C substituting for Ga near the interface of Al2O3 with the cation-terminated In0.5Ga0.5As(001) surface, 2.9 Å into In0.5Ga0.5As from interface 1 (cation-terminated top (001) face of In0.5Ga0.5As, in contact with Al2O3) by TASK (remark: one site in one model; a metastable level in HSE06; includes a wider rearrangement of the stack; the defect moves or rebonds away from this site; the same calculation in HSE06 missed its lab check) → Et − Ev (+1/0), In0.5Ga0.5As 0.41 eV